| crystal | space group | system | method | remark | result | measured |
|---|---|---|---|---|---|---|
| RaCd₂P₂ | No. 164 | - | DFT-PBEsol | - | mean atomic volume 25.7 Å^3/atom | - |
| Ru₇Ni₃ | No. 187 | Co incorporated on the Ru sublattice (Co_Ru) (site 2 of 4), with 4.76% cobalt | DFT-r2SCAN | - | DOS near E_F (about ±0.4 eV) 1.054 states/eV per atom; DOS spin polarization near E_F -25.94 %; net spin magnetic moment per cell 8.134 μ_B; largest on-site spin moment 1.515 μ_B | - |
| Pd₂₀Te₇ | No. 148 | Cl incorporated on the Te sublattice (Cl_Te) (12-fold site), on 1 of 14 sublattice sites | rMS-RPBEl | doubtful: it includes the strain energy of another functional's geometry | substitution energy E_sub 2.48 eV | - |
| Ga₂AlP₃ | No. 6 | Sn incorporated on the Al sublattice (Sn_Al) (site 1 of 2), on 1 of 4 sublattice sites | DFT-HSE06 | - | calculated maximum gap around the Fermi energy 1.878 eV; calculated ε(lowest unoccupied) − ε(highest occupied) 0.000 eV | - |
| Ca5Bi3O12 | P-62m | neutral Ca vacancy (7-fold site), 40-atom cell | DFT (LDA) | - | DOS near E_F (about ±0.4 eV) 0.038 states/eV per atom | - |
| Mg₃SeS₂ | No. 6 | - | r2SCAN+rVV10 | doubtful: it includes the strain energy of another functional's geometry | ΔH_f -1.61 eV/atom | - |
| Ca₂HFBr₂ | No. 115 | - | HSE06+D3(BJ) | - | G_VRH 22.95 GPa; aggregate Young's modulus Y (VRH) 56.07 GPa; elastic tensor component C11 99.43 GPa; elastic tensor component C12 22.93 GPa; elastic tensor component C13 27.45 GPa; elastic tensor component C33 25.18 GPa | - |
| MgWRh6 | P4/mmm | neutral C interstitial, 32-atom cell, from the pure elements | DFT-r2SCAN | - | E_f -0.28 eV | - |
| rutile SnO₂ | - | (101) surface, 5.3-Å-thick slab | DFT-PBEsol | - | ionization potential 7.39 eV | SnO2 (P42/mnm): ionisation energy 8.6 eV |
| Ba₃Pd₂PtMn₃Ga₃ | No. 8 | - | DFT-PBEsol | - | ΔH_f -0.30 eV/atom | - |
| Mg₂CdHgTe₃Se | No. 1 | - | DFT-HSE06 | doubtful: it includes the strain energy of another functional's geometry | enthalpy of mixing ΔH_mix from the I4̄ end members Mg₂CdHgTe₄ and Mg₂CdHgSe₄ 6.386 meV per atom | - |
| CsClF₆ | No. 148 | neutral interstitial H atom (Hᵢ), 24-atom simulation cell | DFT-HSE06 | - | maximum host-atom displacement Δr_max 1.335 Å | - |
| FeSeO4 | Pmn21 | (100) surface, 11.9 Å film | DFT-r2SCAN | not the ground state | ionization potential 5.64 eV | - |
| Sr2As | I4/mmm | P substituting for As, 1 in 10 | MS1 | doubtful: it includes the strain energy of another functional's geometry | substitution energy E_sub 0.21 eV | - |
| CaY₂Te₃ | No. 71 | - | PET-MAD-S 1.6 (machine-learned potential) | - | G_VRH 19.87 GPa; aggregate Young's modulus Y (VRH) 52.70 GPa; Poisson's ratio (Voigt–Reuss–Hill average) 0.326; v_L (polycrystal) 3.744 km/s; isotropic aggregate V_S 1.901 km/s; elastic-constant Debye temperature T_D 203.6 K | - |
| Ti2WRu | P4/mmm | (110) surface, 8.7 Å film | DFT-PBEsol | - | electron work function 4.59 eV | - |